First-principles data

At the rev-vdW-DF2 level, SiHBr$_3$·H$_2$O [P1, #1] shows a mass density of 3.18 g/cm3.
According to r2SCAN+rVV10, TlCs$_3$Cl$_6$ [R$\bar{3}$c, #167] has a mass density of 3.61 g/cm3, an energy relative to the most stable decomposition products of 25 meV/atom and a crystal binding energy relative to isolated atoms of 3.10 eV atom⁻¹.